Computed values

Formula; Space group; System; Functional; Remark; Result
clean Si(001)-2×1; -; band of the scissor of SiH2 bonded to C and Ge (one mode per cell) at the reacting site after the step SiH3CH3(g) → SiH2CH3* + H* (at the two atoms of one dimer (bare Si and bare Ge)), 2.4 nm² cell; PBEsol; "not checked against measurements; the product may have lower forms; rough, from few k-points"; infrared intensity (per cell, summed over both in-plane directions) 82 km/mol
the aqueous reaction Cl2 + GeH2(GeH3)2 → GeH2Cl(GeH3) + GeH3Cl; -; undissociated molecules at 1 mol/L in pure water, no explicit solvent; r2SCAN-D4/SMD//B3LYP-D4; checked against only a few measurements; Gibbs energy of reaction at 25 °C -300.2 kJ/mol
Al3Sc; Pm-3m; C trapped at a vacancy of Sc, C next to 4 Al and 1 Sc; r2SCAN; -; "Bader charge of C -3.08 e; Bader volume of C 20.7 Å³"
HfSiO4 in non-crystalline form; -; reaction Hf-O + H2 → Hf-H + H-O of one molecule with one Hf-O bond, at one representative 2.24 Å Hf–O bond, attacked Hf coordinated by 6 O, leaving O by 1 Si and 2 Hf at 104° and 127° to that bond; r2SCAN on r2SCAN+rVV10 geometries; "the same calculation in r2SCAN+rVV10 missed its lab check on reaction energies; a learned potential made the glass; other bonds change too; the search is unsure in glasses with a metal; the attacked bond doesn't fully break"; reaction energy (from the free gas and the empty glass, negative if favourable) 1.53 eV
the reaction Ta(NH3)F2* → TaF2* + NH3* on N-terminated ε-TaN(10-11); -; -; rev-vdW-DF2; "this method missed its lab check; the barrier may be too low, as DFT didn't follow the whole path"; activation barrier from the adsorbed reactant 0.40 eV
pristine (001) facet of C54-type TiSi2; -; "surface Ti atom (bonded to 8 Si, and to C of the adsorbate; level with the adsorbate-free surface's top heavy atom) beside reacted SiMe3Cl (split into C3H9Si (on Si and Ti) and Cl (on Ti)), adsorption density 0.64 nm⁻²"; RPBE ΔSCF on r2SCAN+rVV10 geometries; "its lab check passed, but had no case like this; the thin slab distorts; the surface is metastable, as it has a lower form; its calibration, in a metal, may not carry over; other products may be lower"; core-level Ti 2p3/2 binding energy (from the Fermi level, calibrated to one measured line) 453.93 eV
surface decomposition of SiCl3N(CH3)2* to SiCl2N(CH3)2* + Cl* on the Si termination of Mo3Si(110); -; -; RPBE//rev-vdW-DF2; "not checked against measurements; an adsorbed state has a lower form, perhaps behind a barrier"; reaction energy (each species adsorbed separately) -0.85 eV
the aqueous cleavage of the Ga-O bond of Ga(OH)2(H2O)-OZn(OH)(H2O)2 (a cluster model of an oxide of In, Ga, Zn or Sn, such as IGZO or ITO) by HF; -; 3 further explicit waters, etchant at 1 mol/L, a path on which the metal first binds the new group; LC-ωPBE-D3(BJ)/SMD//B3LYP-D4; "this method missed its lab check; the metal has fewer neighbors than in many solids, so may react far more easily than its film; the metal may hold too few waters; ωB97M-V's barriers on metals are below measured ones; forms with a further bridge, which can be much lower, were left out"; "Gibbs energy barrier at 25 °C (largest rise from the reactants or any minimum reached first) 28.8 kJ/mol; log10 of the Eyring rate per bond in s⁻¹ (25 °C, 1 mol/L of etchant) 7.8"
wurtzite GaN with 8.33% Ca and 8.33% Ge on the cation sublattice; -; relaxed lattice parameters and positions (zero stress), one Ga40Ca4Ge4N48 SQS, no configurational averaging; LDA; not checked against measurements; "lattice constant a 3.193 Å; lattice constant c 5.194 Å"
gaseous Ir(MeCp)(C4H6); -; C4H6: butadiene; ωB97M-V//PBE0-D3(BJ); -; ground-state spin multiplicity 1
gas-phase reaction ZnMe2(SMe2) → ZnMe2 + Me2S; -; -; PBE0-D3(BJ); not checked against measurements; "bond dissociation enthalpy at 298 K 24.5 kJ/mol; reaction entropy at 298 K and 1 bar 131 J/(mol K)"
the aqueous cleavage of the Hf-O bond of Hf(OH)3-OAl(OH)2(H2O) (a cluster model of doped or mixed HfO2) by H2O2 (keeping its O-O bond); -; 3 further explicit waters, etchant at 1 mol/L, a path on which the metal first binds the new group; PBE0-D3(BJ)/SMD//B3LYP-D4; "this method missed its lab check; includes the metal's uptake of water; the metal may hold too few waters; forms with a further bridge, which can be much lower, were left out"; "Gibbs energy of the third intermediate relative to the separated reactants (with the bond whole and a new group other than water on the metal, 25 °C) -77.3 kJ/mol; Gibbs energy of the fourth transition state relative to the separated reactants (Hf-O breaks, 25 °C) -37.6 kJ/mol; Gibbs energy of the product complex relative to the separated reactants (25 °C) -47.9 kJ/mol"
am-InGaZnO4; -; "O atom (bonded to 1 In and 2 Ga; 3.48 Å from the defect) at interstitial H (charge -1; as a hydroxyl; nearest metals Zn at 2.4 Å, Ga at 2.5 Å, Ga at 2.7 Å, Zn at 2.9 Å and Zn at 2.9 Å)"; HSE06 on r2SCAN geometries; "such values missed their lab check; a learned potential made the glass; it may ionize in a larger cell; metals trap two of the electrons, and in HSE06 such forms are almost never as stable as charge +1"; quadrupole coupling C_Q of ¹⁷O 5.30 MHz
the gas-phase dissociative ionization e⁻ + BuPO3H2 → CH3CH2CH2CH2PO2OH⁺ (rearranged) + H + 2 e⁻; -; parent molecule: butylphosphonic acid; B2GP-PLYP-D3(BJ)//ωB97X-D3(BJ); not checked against measurements; thermochemical threshold energy at 0 K 12.11 eV
gaseous TaHF; -; name: fluorohydridotantalum; ωB97M-V//ωB97X-D3(BJ); "the doublet is spin-contaminated, so the true gap may differ much; a ground state's spin is unsure"; electronic energy of the doublet relative to the quartet 0.06 eV
a-SiO2 with 4.1 surface OH sites per nm²; -; band of the O-H stretch of OH bonded to Si (2 modes per cell) at the reacting site before the step O-H* + SiMe3Cl → O-SiMe3* + HCl, 1.5 nm² per periodic cell; r2SCAN+rVV10; "not checked against measurements; one small patch, and a learned potential made the glass"; infrared intensity (per cell, field normal to the surface) 110 km/mol